First-principles data

PBEsol run on ScInB2N4 (space group P4/mmm) finished: min. optical phonon freq. at Γ (imag. as negative) = -731.8 1/cm
MACE-MPA-0 (machine-learned potential) run on Sr₂OsBiO₆ (strontium osmium bismuth oxide) (space group R3̄) finished: min. optical phonon freq. at Γ (imag. as negative) = 78.64 1/cm
PBEsol run on YCuF₆ (yttrium copper fluoride) (space group R3̄m) (remark: doubtful) finished: min. optical phonon freq. at Γ (imag. as negative) = -67.43 1/cm
PBEsol run on In₅Ga₂Sb₇ (indium gallium antimonide) (space group R3m) finished: min. optical phonon freq. at Γ (imag. as negative) = 20.21 1/cm
PBEsol run on Co₅Al₄Ge (cobalt aluminum germanide) (space group P4/mmm) finished: min. optical phonon freq. at Γ (imag. as negative) = 90.80 1/cm
r2SCAN+D3(BJ) run on C8H6Se2 (space group P21/c) finished: min. optical phonon freq. at Γ (imag. as negative) = 33.92 1/cm
MACE-MPA-0 (machine-learned potential) run on Pt-Zn compound Pt₅Zn₃ (space group R3̄m) finished: min. optical phonon freq. at Γ (imag. as negative) = 35.29 1/cm
PET-OMat-S (machine-learned potential) run on MgZn₄SSe₄ (space group I4̄m2) finished: min. optical phonon freq. at Γ (imag. as negative) = 47.87 1/cm
SevenNet-0 (machine-learned potential) run on Rh3Co4Ti (space group Pmm2) finished: min. optical phonon freq. at Γ (imag. as negative) = 35.94 1/cm
PET-OMat-S (machine-learned potential) run on ZnMn2TiO6 (space group R3) finished: min. optical phonon freq. at Γ (imag. as negative) = 91.11 1/cm
PBEsol run on BaZrN₂ (barium zirconium nitride) (space group R3̄m) finished: min. optical phonon freq. at Γ (imag. as negative) = 36.77 1/cm
EAM (force field) run on PtAgCu2 (space group P2/m) finished: min. optical phonon freq. at Γ (imag. as negative) = 64.72 1/cm
SevenNet-l3i5+D3(BJ) (machine-learned potential) run on RbGdSeS (space group P2/m) finished: min. optical phonon freq. at Γ (imag. as negative) = 49.50 1/cm
SevenNet-0 (machine-learned potential) run on Sc-Au-Ni-Zn compound Sc₄AuNi₂Zn (space group R3̄m) finished: min. optical phonon freq. at Γ (imag. as negative) = 18.94 1/cm
MACE-MPA-0 (machine-learned potential) run on BaCu2Si (space group R3m) finished: min. optical phonon freq. at Γ (imag. as negative) = 50.97 1/cm
SevenNet-l3i5 (machine-learned potential) run on Cr-Co-Al compound Cr₆CoAl (space group P4/mmm) finished: min. optical phonon freq. at Γ (imag. as negative) = 36.83 1/cm
MACE-MPA-0 (machine-learned potential) run on ZrWCSi (space group R3m) finished: min. optical phonon freq. at Γ (imag. as negative) = 90.40 1/cm
SevenNet-0+D3(BJ) (machine-learned potential) run on Hf₂SnSiO₈ (space group Imm2) finished: min. optical phonon freq. at Γ (imag. as negative) = 76.99 1/cm
MACE-MPA-0 (machine-learned potential) run on Sc₃C₂ (scandium carbide) (space group R3̄m) finished: min. optical phonon freq. at Γ (imag. as negative) = 114.1 1/cm
PBEsol run on Hf-Ti-Ru compound Hf₂TiRu (space group P4/mmm) finished: min. optical phonon freq. at Γ (imag. as negative) = 87.22 1/cm
SevenNet-0 (machine-learned potential) run on PbHg₃STe₃ (space group R3m) finished: min. optical phonon freq. at Γ (imag. as negative) = 11.08 1/cm
BEEF-vdW run on Rb₃SbTe₄ (space group I4̄3m) finished: min. optical phonon freq. at Γ (imag. as negative) = 30.09 1/cm
PET-OMat-S (machine-learned potential) run on HfSiSe (space group P4/nmm), biaxially strained by +2% in the (100) plane, cell otherwise fixed finished: min. optical phonon freq. at Γ (imag. as negative) = 79.59 1/cm
PBEsol run on Ti-Cu compound Ti₃Cu (space group Pm3̄m) finished: min. optical phonon freq. at Γ (imag. as negative) = 149.9 1/cm